Calculated properties

wurtzite aluminium nitride in P6$_{3}$mc, $\mathrm{Sb_{N}}$ center, charge +2, spin 1, about Cs symmetry, nucleus: N with 4 Al at 1.85 to 1.92 Å, 3.15 Å from the atom with the most spin, mean of 2 alike | HSE06 hybrid DFT | isotropic part of the nitrogen-14 hyperfine tensor 6.30 MHz | dipolar hyperfine coupling T of ¹⁴N (A∥ = A$_{iso}$ + 2T) 2.60 MHz | ¹⁴N nuclear quadrupole coupling constant -0.37 MHz | EFG asymmetry (V$_{xx}$ − V$_{yy}$)/V$_{zz}$ 0.69 | site spin magnetisation (Voronoi-cell integration) 0.097 electrons | s-orbital spin population in the atom's PAW sphere 0.005 electrons